According to RPBE on rescaled r²SCAN geometries, a free-standing (101) nanofilm (thickness 0.75 nm) of copper dialuminide [I4/mcm, No. 140] (slab of 12 atomic layers cleaved to leave Al 0.34 Å above the underlying Cu plane on each face, upper face carrying an ordered array of 4.3 Cl adatoms per nm²) (remark: not checked against measurements) has an adsorption energy per Cl atom relative to ½ Cl₂ (negative = bound, no ZPE) of -2.09 eV.